Compound  Symmetry  Theory  Result
FeInAlF6  C2  r2SCAN+U  Bader volume averaged over Fe sites 10.3 Å3; Bader volume averaged over In sites 31.2 Å3; Bader volume averaged over Al sites 3.0 Å3; Bader volume averaged over F sites 15.5 Å3
Ta4CoB  P4/mcc  r2SCAN  CIELAB lightness L* 80; a* value 2; b* value 2; chroma C* 3
Ba5Sr2Ag  Pbam  r2SCAN  principal EFG component Vzz at the Sr site 1.91 ×10²¹ V/m²; (Vxx − Vyy)/Vzz at the Sr site 0.20; magnitude of e²qQ/h at the Sr site 14.1 MHz; max. NQR freq. (Sr) 2.34 MHz; principal EFG component Vzz at the Ag site -4.03 ×10²¹ V/m²; (Vxx − Vyy)/Vzz at the Ag site 0.55
Na2CeCu2Se4  C2/m  r2SCAN  average electron effective mass 26.00 mₑ
Sc2BiP  R-3m  r2SCAN  small-sphere absorption in water over the 400–700 nm range 11 μm²/μm³; small-sphere absorption in water over the 700–1350 nm range 6.8 μm²/μm³
Sr2MnGaTe5  Cmc2_1  r2SCAN+rVV10  formation energy -1.08 eV per atom
AgCuI2  Pmn2_1  r2SCAN+rVV10 shifted to the HSE06 gap  calculated E_onset − Eg 0.04 eV; photon energy at which the direct absorption coefficient reaches 10 μm⁻¹ 3.94 eV; direct absorption coefficient at 589 nm 0.00 per μm; photovoltaic efficiency limit of a 0.5 μm film from direct optical transitions 12.6 %
HfGa2Al6  C2/m  r2SCAN  magnitude of e²qQ/h at the Ga site 25.4 MHz; max. NQR freq. (Ga) 12.8 MHz
Y2RhAu3Ga4  P-4m2  r2SCAN  Ga 4s electron count per atom (filled states) 1.2; occupied Ga 4s band center relative to the Fermi level -6.98 eV; Ga 4p electron count per atom (filled states) 2.4; occupied Ga 4p band center relative to the Fermi level -3.44 eV
SrCu2Zn2  C2/c  r2SCAN  principal EFG component Vzz at the Sr site 3.74 ×10²¹ V/m²; (Vxx − Vyy)/Vzz at the Sr site 0.98; magnitude of e²qQ/h at the Sr site 27.6 MHz; max. NQR freq. (Sr) 4.22 MHz; principal EFG component Vzz at the Cu site 4.60 ×10²¹ V/m²; (Vxx − Vyy)/Vzz at the Cu site 0.20
triamminetrichlororhodium(III)  P2_1/m  r2SCAN+rVV10  nearest-neighbour N–H distance 1.02 Å; nearest-neighbour Rh–N distance 2.05 Å; nearest-neighbour H–Cl distance 2.32 Å; nearest-neighbour Rh–Cl distance 2.37 Å
KYCuBr6  C2  r2SCAN+rVV10 shifted to the HSE06 gap  calculated E_onset − Eg 0.08 eV; photon energy at which the direct absorption coefficient reaches 10 μm⁻¹ 2.91 eV; direct absorption coefficient at 589 nm 0.00 per μm; photovoltaic efficiency limit of a 0.5 μm film from direct optical transitions 14.0 %
KPu2Br5  Immm  r2SCAN+rVV10 shifted to the HSE06 gap  refractive index in the long-wavelength limit 2.75; clamped-ion dielectric permittivity ε(∞) 7.54; n(589 nm) 1.86; Δn (long-wavelength limit) 1.405; Δn at 589 nm 1.221; photon energy at which the direct absorption coefficient reaches 1 μm⁻¹ 0.77 eV
Ba2SrGa2  P-3m1  r2SCAN  formation energy -0.32 eV per atom
KTbP4O12  P21  r2SCAN  average electron effective mass 0.55 mₑ
KHg2RuBr8  P-1  r2SCAN+rVV10  CB effective mass mn* within the layers 5.8 mₑ; n-type DOS effective mass 2.8 mₑ; effective density of states in the conduction band at 300 K 1.2e+20 cm^-3; splitting between the lowest CB and the next like-spin CB 0.78 eV; energy offset to the CBM of the other spin channel 0.82 eV; valence-band hole effective mass 2.6 mₑ